r²SCAN+D4 gives C3N3F3 in C2/c a net spin moment of 0.00 μB per atom.
DFT (r2SCAN) predicts that CuGeSiP3 in Cm has a net spin moment of 0.00 μB per atom.
DFT (r2SCAN) predicts that B6P in R-3m has a net spin moment of 0.00 μB per atom.
r²SCANh predicts that rock-salt strontium monoxide has a net spin moment of 0.00 μB per atom.
DFT (r2SCAN) gives Hf3MnFe8 in R3m a net spin moment of 1.59 μB per atom.
DFT (r2SCAN) predicts that ScAgGe in P-62m has a net spin moment of 0.00 μB per atom.
DFT (r2SCAN) gives ZrTi2Ge in P4_2/n a net spin moment of 0.00 μB per atom.
DFT (r2SCAN) predicts that CuFeO(PO4) in Pnma has a net spin moment of 0.00 μB per atom.
DFT (r2SCAN) gives La2MoO6 in I-42m a net spin moment of 0.00 μB per atom.
DFT (r2SCAN) gives Li3V5O8 in R-3m a net spin moment of 0.10 μB per atom.
DFT (r2SCAN) predicts that LiAlSi3O8 in P-1 has a net spin moment of 0.00 μB per atom.
r²SCAN+rVV10 gives Cs2Te2 in Pbam a net spin moment of 0.00 μB per atom.